DFT results

Within r²SCAN+rVV10, the band of the wag of CH2 bonded to C and S (mixed with the rock of CH3 bonded to C; one mode per cell) at the reacting site after the step OH* + EtSH → SEt* + H2O on hydroxylated monoclinic HfO2(-111), with 2.3 terminal OH and 2.3 bridging OH per nm² (1.3 nm² cell) (remark: not checked against measurements; the product may have lower forms) is found to have a surface-normal component of the infrared intensity per cell of 4.8 km/mol. The band of the bend of GeH bonded to three Ge (2 modes per cell) at the reacting site before the step SiH2Cl2(g) → SiHCl2* + H* (at two bonded surface atoms (bare Ge and bare Ge)) on H-terminated Ge(110) (apart from the reaction site) (1.4 nm² cell) was studied in PBEsol (remark: not checked against measurements), where its surface-normal component of the infrared intensity per cell equals 1.2 km/mol. Within rev-vdW-DF2, the band of the rock of NH2 bonded to Si (4 modes per cell) at the reacting site before the step N-H* + MoO2Cl2 → N-MoO2Cl* + HCl on Si(100)-(2×1), with one NH2 and one H on each dimer, and every NH2 on the same side of the row (1.2 nm² cell) (remark: not checked against measurements) is found to have a surface-normal component of the infrared intensity per cell of 0.7 km/mol. The band of the bend of OH bonded to two Al (the 3rd highest in wavenumber of 3 such; one mode per cell) at the reacting site before the step O-H* + Hf(MeCp)2Me(OMe) → O-Hf(MeCp)2(OMe)* + CH4 on OH-terminated α-Al2O3(0001) with 15.3 bridging OH nm⁻² (1.4 nm² cell) was studied in rev-vdW-DF2 (remark: not checked against measurements; less sure, as it couples to atoms that were held), where its surface-normal component of the infrared intensity per cell equals 2.4 km/mol. The band of the bend of OH bonded to Si (mixed with the motion of the slab's own bonds; Si-O stretch of OH bonded to Si; the higher in wavenumber of 2 such; 5 modes per cell) at the reacting site before the step O-H* + MoOCl4 → O-MoOCl3* + HCl on α-cristobalite SiO2(101) with a single-silanol density of 4.9 nm⁻² (1.6 nm² cell) was studied in rev-vdW-DF2 (remark: not checked against measurements), where its surface-normal component of the infrared intensity per cell equals 140 km/mol. The band of the rock of NH2 bonded to two Si (one mode per cell) at the reacting site after the step N-MoCl4* + NH3 → N-MoCl3(NH2)* + HCl (earlier: MoCl5 binds at N-H and loses Cl as HCl; one surface proton had also moved) on NH2/NH-terminated β-Si3N4(0001) (6.0 NH2 nm⁻², 6.0 NH nm⁻²) (1.5 nm² cell) was studied in PBEsol (remark: not checked against measurements; the product may have lower forms; less sure, as it couples to atoms that were held), where its surface-normal component of the infrared intensity per cell equals 1.6 km/mol. The band of the Ge-H stretch of GeH bonded to two Ge and Si (one mode per cell) at the reacting site after the step Si-H* + Hf(NMe2)4 → Si-Hf(NMe2)3* + HNMe2 on H-passivated Si0.5Ge0.5(100)-2×1 surface with one H atom per dimer atom (1.2 nm² cell) was studied in rev-vdW-DF2 (remark: not checked against measurements; one random arrangement of the alloy; the product may have lower forms), where its surface-normal component of the infrared intensity per cell equals 20 km/mol. Within rev-vdW-DF2, the band of the bend of OH bonded to two In (3 modes per cell) on hydroxylated cubic bixbyite In2O3(111) at a bridging OH coverage of 3.4 per nm² (1.8 nm² cell) (remark: not checked against measurements) is found to have a surface-normal component of the infrared intensity per cell of 0.4 km/mol.